{"compound": "amorphous InGaZnO4 (cooled at 3 K/ps)", "system": "O atom (bonded to 1 In, 1 Ga and 2 Zn at 1.87 to 2.24 Å), defect-free, quenched sample 2", "method": "HSE06 on r2SCAN geometries", "remark": "such values missed their lab check; a learned potential made the glass", "¹⁷O quadrupolar coupling constant C_Q [MHz]": -3.02}
{"compound": "OH-covered m-HfO2(001) with 7.6 nm⁻² bridge-bonded OH", "system": "etch step *Hf + *OH + HF(g) → *Hf-F + H2O(g) (HF turning OH into H2O), 1.06 nm² cell", "method": "r2SCAN+rVV10", "remark": "not checked against measurements; a better way to the gas may need less", "energy to desorb the gaseous product [eV]": 0.67}
{"compound": "CHCHO adsorbed on Ru(10-15)", "method": "rev-vdW-DF2", "Bader charge on the adsorbate (net) [e]": -0.78, "work function change upon adsorption at one adsorbate per 1.35 nm² [eV]": -0.19, "highest adsorbate normal-mode frequency (harmonic approximation) [1/cm]": 3007}
{"compound": "alpha-quartz SiO2", "space_group": "P3221", "system": "interstitial B, charge -1, C1 symmetry, local vibrational mode: the highest of 2, mainly a stretch of O-B", "method": "HSE06 at r2SCAN's lattice", "remark": "its lab check passed, but had no case like this", "harmonic frequency [1/cm]": 1497}
{"compound": "splitting of surface-bound H2O into adsorbed OH and one hydrogen adatom on the silicon-terminated (112) face of tetragonal MoSi2 precovered with 12.1 oxygen atoms per square nanometer", "system": "1.24 nm² cell", "method": "harmonic transition-state theory on rev-vdW-DF2", "remark": "this method missed its lab check on clean surfaces' barriers; the surface itself rearranges; the layer rearranges into a higher form than its reference, and a lower one may exist; the layer has a lower arrangement that the search missed; may include a further rebuilding of the surface", "log10 of the reverse rate constant in s⁻¹ at 300 °C, per site at unit coverages": -0.7}
{"compound": "diamond cubic Si", "system": "point defect Pt_i, neutral", "method": "PBEsol (partly with r2SCAN force constants) + T-matrix and Boltzmann transport", "remark": "the same calculation in r2SCAN missed its lab check; rough, as it's largely extrapolated to long waves; from a small supercell, whose images affect the defect strongly; rough, as an atom is too loosely held to be harmonic; rough, as it relaxed to another structure than r2SCAN's; that move may be an artifact of one k-point; rough, as its distortion may be an artifact of one k-point", "lattice part of the thermal conductivity at 300 K with 1 × 10²¹ defects per cm³ [W m⁻¹ K⁻¹]": 9.56}
{"compound": "Mo(110)-(2×1)-O (θ = 1/2, 3-fold hollow sites)", "system": "O atom (bonded to C, and to Mo of the surface) of intact adsorbed tricarbonyl(2,3-dimethylbutadiene)ruthenium, coverage 0.89 per nm²", "method": "r2SCAN ΔSCF on r2SCAN+rVV10 geometries", "remark": "not checked against measurements; at best metastable, as a reacted form is lower", "O 1s binding energy plus the adsorbate-free surface's work function, minus the 1s binding energy of O bonded to C in gas-phase Ru(dmbd)(CO)3 [eV]": -3.36, "initial-state part of the O 1s shift (relative to O bonded to C in gaseous Ru(dmbd)(CO)3, after adding the adsorbate-free surface's work function) [eV]": -0.23, "final-state (screening) part of the O 1s shift (relative to O bonded to C in gaseous Ru(dmbd)(CO)3, after adding the adsorbate-free surface's work function) [eV]": -3.13}
{"compound": "gaseous GeOI", "system": "name: iodooxogermanium", "method": "ωB97X-D3(BJ)", "internuclear separation R(Ge–O) [Å]": 1.642, "internuclear separation R(Ge–I) [Å]": 2.524, "I-Ge-O bond angle [degrees]": 121}
{"compound": "a Ge dangling bond (backed by two Si and one Ge) near the interface of SiO2 on relaxed Si0.25Ge0.75(001)", "system": "0.9 Å into the Si0.25Ge0.75 from interface 1, total charge +1, reaction: Ge-H + H on an anion → bare Ge + H2", "method": "r2SCAN + harmonic transition-state theory", "remark": "one path at one site in one model; the reactants have a lower arrangement; only H's modes are counted; no tunnelling; the same calculation in HSE06 missed its lab check", "forward kinetic isotope effect, kH/kD, at 125 °C": 3.5, "forward kinetic isotope effect, kH/kD, at 400 °C": 2.3}